Simulation summary

| Formula | System | Theory | C–Al distance to the 2 nearest Al neighbors [angstrom] | C–Al stretching force constant for the 2 nearest Al neighbors [eV/Å²] | d(C–Al) for the 3rd–4th nearest Al atoms [angstrom] | k_stretch(C–Al) for the 3rd–4th nearest Al [eV/Å²] |
|---|---|---|---|---|---|---|
| α-Al2O3 | C substituting for O (C_O), neutral, 2 unpaired electrons | HSE | 1.93 | 11.5 | 2.09 | 3.9 |